Compound	Space group	Theory	Remark	Atomic volume [Å3/atom]
tetragonal Cs2SrCdSb2	P-4m2	PET-OMAD-S (machine-learned potential)	-	39.7
AuCu2Ag	P4/mmm	EAM (force field)	-	14.6
CrFe2Rh	I4/mmm	PBEsol	doubtful	11.8
MoTi3S6Se2	C2/m	r2SCAN	-	19.9